First-principles data

Task: estimate the GGA-PBEsol result for Sr2Cu4InGe3 (P-4m2).
Answer: DOS near EF (about ±0.4 eV) 0.429 states/eV per atom

Task: estimate the rev-vdW-DF2 result for a neutral platinum-on-zirconium antisite defect (Pt_Zr) in MgZr2Pt2 (P4/mbm) (30-atom cell).
Answer: DOS near EF (about ±0.4 eV) 0.658 states/eV per atom

Q: What does optB86b-vdW give for La2Ag4AlCdIn2 (P4mm)?
A: The DOS near EF (about ±0.4 eV) is 0.693 states/eV per atom.

Task: estimate the r2SCAN+SOC result for a neutral magnesium-on-indium antisite defect (Mg_In) in Mg2NbIn (P4/mmm) (32-atom cell).
Answer: DOS near EF (about ±0.4 eV) 0.382 states/eV per atom

Task: estimate the HSE result for a neutral Pt interstitial in Y6PtIn2 (P-62m) (27-atom cell).
Answer: DOS near EF (about ±0.4 eV) 0.812 states/eV per atom

Q: What does r²SCAN give for MgFe3O5 (Cmcm) (remark: not the ground state)?
A: The DOS near EF (about ±0.4 eV) is 0.285 states/eV per atom, the spin polarization around the Fermi energy is -99.13 % and the maximum local spin moment is 4.022 μ_B.

Q: What does TM give for LaMn12 (I4/mmm) (remark: doubtful)?
A: The DOS near EF (about ±0.4 eV) is 1.147 states/eV per atom, the spin polarization around the Fermi energy is -10.27 % and the maximum local spin moment is 1.793 μ_B.

Q: What does TM give for a platinum atom occupying a palladium lattice site (Pt_Pd) (next to 8 Pd and 4 Ta) in TaPd6Te (P4/mmm) (1 in 24)?
A: The DOS near EF (about ±0.4 eV) is 0.537 states/eV per atom.